DFT results

Compound & Theory & Remark & Result \\
\hline
Pt/ZrO$_2$ interface & r2SCAN meta-GGA & a learned potential made the glass & vacuum work function of the separated metal slab 5.358 eV; unrelaxed work of adhesion 1.408 J m-2 \\
crystalline TaTiN$_2$/HfSiO$_4$ interface, with 2 interfacial O atoms per nm² & r2SCAN meta-GGA & a learned potential made the glass & vacuum work function of the separated metal slab 4.455 eV; unrelaxed work of adhesion 1.994 J m-2 \\
crystalline NbTc on amorphous HfO2 & r2SCAN meta-GGA & a learned potential made the glass & vacuum work function of the separated metal slab 4.344 eV; unrelaxed work of adhesion 3.301 J m-2 \\
crystalline Nb3MoN4 on amorphous HfO2 with 2 O/nm² between them & r2SCAN meta-GGA & a learned potential made the glass & vacuum work function of the separated metal slab 4.973 eV; unrelaxed work of adhesion 3.741 J m-2 \\
crystalline Ti3AlN4 on amorphous ZrO2 with 4.5 O/nm² between them & r2SCAN meta-GGA & a learned potential made the glass & vacuum work function of the separated metal slab 5.865 eV \\
In$_3$W/Al$_2$O$_3$ interface & r2SCAN meta-GGA & a learned potential made the glass & vacuum work function of the separated metal slab 4.031 eV; unrelaxed work of adhesion 0.433 J m-2 \\
largely disordered BaIr on amorphous HfO2 with 4.5 O/nm² between them & r2SCAN meta-GGA & a learned potential made the glass & vacuum work function of the separated metal slab 2.608 eV \\
crystalline MoNi/ZrO$_2$ interface, with 7 interfacial O atoms per nm² & r2SCAN meta-GGA & a learned potential made the glass & vacuum work function of the separated metal slab 5.121 eV; unrelaxed work of adhesion 2.402 J m-2 \\
PbTc/ZrO$_2$ interface & r2SCAN meta-GGA & a learned potential made the glass & vacuum work function of the separated metal slab 3.920 eV; unrelaxed work of adhesion 0.296 J m-2 \\
crystalline Ti$_3$W/HfSiO$_4$ interface, with 2 interfacial O atoms per nm² & r2SCAN meta-GGA & a learned potential made the glass & vacuum work function of the separated metal slab 4.152 eV; unrelaxed work of adhesion 2.544 J m-2 \\
CrSi3 on amorphous ZrO2 & r2SCAN meta-GGA & a learned potential made the glass & vacuum work function of the separated metal slab 4.723 eV; unrelaxed work of adhesion 1.795 J m-2 \\
largely disordered Tl3Ti on amorphous Al2O3 & r2SCAN meta-GGA & a learned potential made the glass & vacuum work function of the separated metal slab 3.588 eV; unrelaxed work of adhesion 0.970 J m-2 \\
crystalline Nb$_3$MoC$_4$/HfO$_2$ interface, with 7 interfacial O atoms per nm² & r2SCAN meta-GGA & a learned potential made the glass & vacuum work function of the separated metal slab 5.417 eV \\
largely disordered CaZr/HfO$_2$ interface & r2SCAN meta-GGA & a learned potential made the glass & vacuum work function of the separated metal slab 2.916 eV; unrelaxed work of adhesion 3.817 J m-2 \\
Os$_3$Cr/HfSiO$_4$ interface & r2SCAN meta-GGA & a learned potential made the glass & vacuum work function of the separated metal slab 4.562 eV; unrelaxed work of adhesion 1.536 J m-2 \\
crystalline Cu$_3$W/ZrO$_2$ interface, with 7 interfacial O atoms per nm² & r2SCAN meta-GGA & a learned potential made the glass & vacuum work function of the separated metal slab 5.516 eV; unrelaxed work of adhesion 3.125 J m-2 \\
crystalline V$_3$NbC$_4$/Al$_2$O$_3$ interface, with 2 interfacial O atoms per nm² & r2SCAN meta-GGA & a learned potential made the glass & vacuum work function of the separated metal slab 5.248 eV; unrelaxed work of adhesion 2.023 J m-2 \\
Sb3Zr on amorphous HfO2 & r2SCAN meta-GGA & a learned potential made the glass & vacuum work function of the separated metal slab 4.155 eV; unrelaxed work of adhesion 0.876 J m-2 \\
largely disordered BaNb/Al$_2$O$_3$ interface, with 7 interfacial O atoms per nm² & r2SCAN meta-GGA & a learned potential made the glass & vacuum work function of the separated metal slab 2.431 eV \\
crystalline MoTaN2 on amorphous Al2O3 & r2SCAN meta-GGA & a learned potential made the glass & vacuum work function of the separated metal slab 4.912 eV; unrelaxed work of adhesion 1.524 J m-2 \\
W$_3$Ir/ZrO$_2$ interface & r2SCAN meta-GGA & a learned potential made the glass & vacuum work function of the separated metal slab 4.389 eV; unrelaxed work of adhesion 3.419 J m-2 \\
HfRu/Al$_2$O$_3$ interface & r2SCAN meta-GGA & a learned potential made the glass & vacuum work function of the separated metal slab 3.513 eV; unrelaxed work of adhesion 2.840 J m-2 \\
crystalline Mo$_3$Al/Al$_2$O$_3$ interface, with 2 interfacial O atoms per nm² & r2SCAN meta-GGA & a learned potential made the glass & vacuum work function of the separated metal slab 4.765 eV; unrelaxed work of adhesion 1.868 J m-2 \\
crystalline Nb$_3$ZrC$_4$/ZrO$_2$ interface, with 4.5 interfacial O atoms per nm² & r2SCAN meta-GGA & a learned potential made the glass & vacuum work function of the separated metal slab 5.028 eV \\